optB88-vdW//r²SCAN+rVV10 run on a-SiO₂ (4.1 OH/nm²), tetrakis(tert-butoxo)hafnium adsorbed on a full inhibitor layer of acetic acid (bound by AcOH + OH* → C2H3O2* + H2O; 3.4 per nm²), less one molecule per cell,, surface cell area 1.45 nm² (remark: not checked against measurements; one patch of a glass that a learned potential made; the slab has a lower form) finished: molecular adsorption energy (negative if bound) = -1.45 eV
rev-vdW-DF2//r²SCAN+rVV10 run on clean (0001) surface of ruthenium, tricarbonyl(trimethylenemethane)ruthenium adsorbed on a full inhibitor layer of 1,3-dimethylimidazol-2-ylidene (bound by IMe → C5H7N2* + ½ H2; 3.8 per nm²), less one molecule per cell,, surface cell area 1.57 nm² (remark: not checked against measurements; the adsorbed precursor has a lower state, perhaps behind a barrier) finished: molecular adsorption energy (negative if bound) = -0.70 eV